Simulation summary

| compound | system | theory | remark | initial-state chemical shift of the O 1s binding energy from its mean in the defect-free film [eV] | defect-induced initial-state shift in the O 1s binding energy of the same atom [eV] |
|---|---|---|---|---|---|
| low-density amorphous structure of InGaZnO4 at 4.75 grams per cubic centimetre | O atom (bonded to 2 In and 1 Ga; 3.33 Å from the defect) at interstitial H (charge -1; as a hydroxyl; nearest metals Ga at 2.6 Å, In at 2.9 Å, In at 3.0 Å, Ga at 3.8 Å and Zn at 3.8 Å) | r2SCAN | not checked against measurements; a learned potential made the glass; metals trap two of the electrons, and in HSE06 such forms are almost never as stable as charge +1; without the cell's charged background, about 0.2 eV higher per unit of positive charge; with the core hole its sign may differ | -0.33 | -0.25 |